Simulation summary

We ran r2SCAN ΔSCF on r2SCAN+rVV10 geometries on a surface Zr atom (bonded to 6 O, and to O of the adsorbate; 1.2 Å below the adsorbate-free surface's top heavy atom) beside intact adsorbed benzaldehyde on hydroxylated m-ZrO₂(1̄11) at a bridging OH coverage of 4.5 nm⁻² (coverage 0.75 per nm²) (remark: its lab check passed, but had no case like this; a bond of the surface opens; less sure for a transition metal in a compound) and found that its Zr 3d5/2 core-level shift with respect to the substrate line is 0.18 eV, its initial-state Zr 3d5/2 chemical shift referenced to the substrate signal is 0.09 eV and its Zr 3d5/2 final-state shift vs. the substrate line is 0.09 eV.